Simulation summary

| formula | space group | system | method | result |
|---|---|---|---|---|
| Rb2PdAsP | P21/m | -2.4% biaxial strain in the (001) plane | HSE | computed E_gap 1.64 eV |
| tetragonal CaYS2 | P4/mmm, #123 | - | r²SCAN | bulk modulus B 81 GPa |